| Formula | Space group | System | Method | Remark | Result |
|---|---|---|---|---|---|
| MgCd2HgS4 | I-42m | - | PET-OMAD-S (machine-learned potential) | - | formation energy -0.72 eV atom⁻¹ |
| delta-YH2 | Fm-3m | - | PBEsol | - | bulk resistivity at room temperature 12.8 uOhm cm |
| B3GaAlSb5 | R3m | - | HSE06 | - | volume 22.1 Å^3/atom |
| lithium tantalum telluride Li<sub>3</sub>TaTe<sub>4</sub> | P-43m | - | DD-RSH-CAM | - | computed energy gap 3.30 eV |
| magnesium mercury zinc telluride Mg<sub>2</sub>HgZn<sub>2</sub>Te<sub>5</sub> | R3m | shear strain of +6.75% between the [0001] and [11-20] directions | PBEsol | - | lowest optical-branch frequency at the BZ center (negative for an imaginary mode) 14.24 cm^-1 |
| sodium manganese tin chloride Na<sub>2</sub>MnSnCl<sub>6</sub> | R3 | - | PBEsol | - | C<sub>33</sub> 40.97 GPa; C<sub>44</sub> 13.52 GPa; largest atomic spin magnetic moment 4.402 μ_B; Poisson's ratio from the Hill-averaged bulk and shear moduli 0.343; aggregate compressional wave velocity V<sub>P</sub> 3.923 km s⁻¹; shear sound speed (polycrystalline) 1.920 km s⁻¹ |
| Rh-Pd-Ga compound Rh<sub>2</sub>PdGa | I4/mmm | - | r²SCAN+D3(BJ) | - | volume 13.9 Å^3/atom |
| AlMoOCl₄ | C2/m, monoclinic | - | rVV10 | doubtful | largest atomic spin magnetic moment 0.088 μ_B |
| ZrWS2Te2 | P3m1 | at 6 GPa | r²SCAN+rVV10 | - | N(E) within ~0.2 eV of E<sub>F</sub> 0.397 states/eV per atom |
| BaCuAs | P-6m2 | - | rSCAN | - | volume 25.1 Å^3/atom |
| BiInY₆C₂ | Fm3̄m, cubic | - | HSE12 | - | computed energy gap 0.00 eV |
| HfPt<sub>2</sub>S<sub>4</sub>Se<sub>2</sub> | P-3m1 | - | HSE12s | - | computed energy gap 1.20 eV |